{"compound": "dehydrated a-SiO2 (strained, exposed Si sites, 1.4 free OH nm⁻²)", "system": "Hf atom (in C6H16HfN2; bonded to 2 N, and to 3 O of the surface) of reacted Hf(NEtMe)4 (split into C6H16HfN2 (on O and Si) and 2 × C3H8N (on Si)), at a coverage of 0.69/nm²", "method": "r2SCAN+rVV10", "remark": "one small patch, and a learned potential made the glass; the surface is metastable, as it has a lower form; other products may be lower", "shortest Hf–N bond length [Å]": 2.03, "max. Hf-N bond distance [Å]": 2.36, "min. Hf-O bond length (to surface) [Å]": 1.94, "longest adsorbate–surface Hf–O bond [Å]": 2.05, "height relative to the topmost heavy atom of the surface before adsorption [Å]": 0.4}
{"compound": "β-Si3N4(0001) with 6.0 NH2 and 6.0 NH per nm²", "system": "Hf atom (in C12H30HfN3; bonded to 3 N, and to 2 N of the surface) of the adsorbed product of the step N-H* + Hf(NEt2)4 → N-Hf(NEt2)3* + HNEt2, coverage 0.67 per nm²", "method": "r2SCAN+rVV10", "remark": "the product may have lower forms", "shortest Hf–N bond length [Å]": 2.05, "max. Hf-N bond distance [Å]": 2.14, "min. Hf-N bond length (to surface) [Å]": 2.12, "longest adsorbate–surface Hf–N bond [Å]": 2.73, "height relative to the topmost heavy atom of the surface before adsorption [Å]": 1.8}